At the DFT (r2SCAN) level, a substitutional F impurity at the O site (site 2 of 8) in Ga3AlSiO8 (Cm) (substitution level 1/16) shows a substitution energy of 2.0 eV.
According to r2SCAN+SOC, a (100)-oriented surface of Ta8Sn (I4/mmm) (slab thickness = 9.8 Å) has a work function of 4.0 eV.
At the hybrid DFT (HSE06) level, Y2CuGa (Fm-3m) (remark: doubtful: it includes the strain energy of another functional's geometry) shows a formation energy of -0.5 eV per atom.
According to DFT-PBEsol, a neutral Mn-site vacancy (site 1 of 2) in Mn3FeNi12 (Cmmm) (32-atom host supercell) has a density of states within about 0.4 eV of the Fermi level of 1.130 states/eV per atom, a spin polarisation near the Fermi level of -3.22 %, a net spin moment of the cell of 34.28 μB and a largest spin moment on one atom of 3.128 μB.
According to rev-vdW-DF2, SnPtTe2S2 (P-1) has a mean distance from S to its 3 nearest neighbours of 2.543 Å.
According to hybrid DFT (HSE06), a substitutional P impurity at the N site (next to 3 B) in AlB4N5 (Imm2) (substitution level 1/25) has a theoretical widest gap near the Fermi level of 4.112 eV and a theoretical gap between filled and empty levels of 4.112 eV.
According to TM, WTiMo2Se7S (P1) (well-separated dopants) has a density of states within about 0.4 eV of the Fermi level of 0.364 states/eV per atom.
At the DFT-PBEsol level, a (110)-oriented surface of Ni3CuAl2 (P4/mmm) (slab thickness = 4.1 Å) shows a density of states within about 0.2 eV of the Fermi level of 0.553 states/eV per atom.
According to MACE-MPA-0 (machine-learned potential), Sc2Ag3Ga2 (Cmmm) (remark: without LO-TO splitting) has a highest zone-center phonon frequency of 254 cm⁻¹.
At the r2SCAN+rVV10 level, a substitutional Fe impurity at the Pd site in CoPdZn6 (P4/mmm) (substitution level 1/4) shows a density of states within about 0.4 eV of the Fermi level of 0.384 states/eV per atom, a spin polarisation near the Fermi level of -29.32 %, a net spin moment of the cell of 7.851 μB and a largest spin moment on one atom of 2.644 μB.
According to vdW-DF3-opt1, a (100)-oriented surface of NbRhPtCu (I-4m2) (slab thickness = 5.9 Å) has a density of states within about 0.2 eV of the Fermi level of 1.129 states/eV per atom.
According to PET-OMAD-S (machine-learned potential), neutral antisite Si on the Sn sublattice in ordered Sn0.1Ge0.2Si0.7 (Imm2) (50-atom simulation cell, with respect to the elemental phases) has a formation energy of -0.3 eV.
According to DFT-PBEsol, a neutral Nb-site vacancy in NbCuSe2 (P6_3mc) (32-atom host supercell) has a density of states within about 0.4 eV of the Fermi level of 0.298 states/eV per atom.
According to DFT (r2SCAN), a substitutional Li impurity at the Pt site (next to 11 Pt and 1 Ti) in TiPt8 (I4/mmm) (with 12.5% lithium) has a lattice constant a of 8.306 Å, a lattice constant c of 3.874 Å, a mean distance from the doped site to its 12 nearest neighbours of 2.750 Å and a change in volume per atom of -2.039 %.
At the DFT (r2SCAN) level, a neutral As-site vacancy (site 2 of 2) in Rb2As3 (Fmmm) (30-atom host supercell) shows a mean outward shift of the defect site's first shell of neighbours of -0.902 Å and a largest shift of a host atom of 1.464 Å.
According to PBEsol+DMFT, LaPdGaN (P4/nmm) has a largest lasting moment of a d shell in the paramagnet of 0.019 μB and a largest instantaneous moment of a d shell of 0.728 μB.
According to PET-OMat-S (machine-learned potential), Sc2TiMnSi2 (P-4m2) has an elastic constant C44 of 66.31 GPa and a Poisson's ratio (Hill average) of 0.287.
According to DFT (r2SCAN), NaTl2AlF6 (Fm-3m) has a volume of 14 Å³ per atom.
According to hybrid DFT (HSE06), FePt4 (I4/m) has a theoretical band gap of 0.0 eV.
According to DFT (r2SCAN), a (10-10)-oriented surface of ordered Na0.5Li0.5NbSe2 (P-3m1) (slab thickness = 12.1 Å) has a mean distance to the nearest neighbour of 2.632 Å, a distance between the film's outermost nuclei of 11.52 Å and a shortest distance between two atoms of 2.520 Å.
According to DFT (r2SCAN), Ba2Cu2SO3 (Fmmm) has a mean distance from S to its 2 nearest neighbours of 2.211 Å.
At the DFT (LDA) level, the (110) surface of ZrCoNiZn (F-43m) (8.5 Å film) shows a work function of 4.2 eV.
At the SOGGA level, a (001)-oriented surface of NaCdSbS3 (C2/c) (slab thickness = 16.5 Å) shows an electron affinity of 3.2 eV.
According to hybrid DFT (HSE06), the (11-20) surface of La4Zn3Ga (R-3m) (10.4 Å film) (remark: doubtful: it includes the strain energy of another functional's geometry) has a surface energy of 0.8 J/m².
At the DFT (LDA) level, P substituting for S in Cu2Al2STe3 (C2) (1 in 4) (remark: doubtful: it includes the strain energy of another functional's geometry) shows a substitution energy of 1.5 eV.
At the DFT (r2SCAN) level, a substitutional Y impurity at the Ti site in TiAu2 (I4/mmm) (substitution level 1/9) shows a substitution energy of -0.8 eV.
At the DFT (r2SCAN) level, a (100)-oriented surface of orthorhombic SrIrO3 (slab thickness = 5.6 Å) shows a mean distance to the nearest neighbour of 2.050 Å, a distance between the film's outermost nuclei of 5.093 Å and a shortest distance between two atoms of 1.859 Å.
According to DFT (r2SCAN), a film, in (110) orientation, of SrTcO3 (roughly 10 angstroms thick, using the ordered phase's crystallographic axes, outermost oxygen atoms replaced by sulfur) has an ionization potential of 4.5 eV.
At the r2SCAN+D3(BJ) level, a substitutional Mg impurity at the Zr site in reidite (ZrSiO4) (I4_1/a) (substitution level 1/8) shows a substitution energy of 8.2 eV.
At the DFT (LDA) level, a (110)-oriented surface of RuRh2NiAl4 (P4mm) (slab thickness = 10.5 Å) (remark: doubtful: it includes the strain energy of another functional's geometry) shows a surface energy of 2.4 J/m².
At the DFT (r2SCAN) level, In substituting for Mg in Mg3RhPd2Ga3 (P-62m) (1 in 9) shows a density of states within about 0.4 eV of the Fermi level of 0.379 states/eV per atom.
According to DFT-PBEsol, Mo substituting for Sb in Y6Sb2As3Te (P-1) (1 in 6) (remark: doubtful: the result may have an error that comes from the set-up or the analysis) has a mean distance from the doped site to its 6 nearest neighbours of 2.929 Å.